Simulation summary

At the r²SCAN level, Mn_Si substitutional defect at the coincidence-site interface of tetragonal-phase MoSi₂(110) and Ti-terminated TiN(111) (preferred site, area per solute 0.71 nm², surface cell ratio 4:9, relative rotation 0.1°, residual TiN strain 0.9% / 0.6%) (remark: an idealized interface, with no sites tried inside the TiN) shows a closest Mn-Si separation at the solute atom of 2.54 angstrom, a closest Mn-Mo separation at the solute atom of 2.65 angstrom, a closest Mn-Ti separation at the solute atom of 2.71 angstrom, a net Bader charge of the Mn solute of 0.18 e, a local magnetic moment of the Mn solute from Hirshfeld analysis of 3.43 μ_B and a V_Voronoi of the Mn solute of 14.4 Å³.